Q: What does HSE06 hybrid DFT give for a pair made of the beryllium interstitial and iron replacing gallium in gallium mononitride (charge +2, spin 5/2, about Cs symmetry, nucleus: Fe with 4 N at 1.95 to 2.10 Å, part of the defect and with the most spin) (remark: transition-metal guests' couplings missed their lab check; the orbital term is left out, and may be large)?
A: The ⁵⁷Fe hyperfine coupling constant A1 (principal values A1, A2, A3 in order of increasing magnitude) is -14.6 MHz, the principal component of the ⁵⁷Fe hyperfine tensor (second largest in magnitude) is -14.7 MHz, the ⁵⁷Fe hyperfine A-tensor principal value (largest in magnitude) is -15.1 MHz and the core polarisation contribution to the ⁵⁷Fe Fermi contact coupling is -27.5 MHz.